Calculated properties

DFT-r2SCAN run on rhombohedral CaLi2Na2P2 (No. 166), -2.4% axial strain in the [1-100] direction finished: theoretical smallest direct gap = 1.752 eV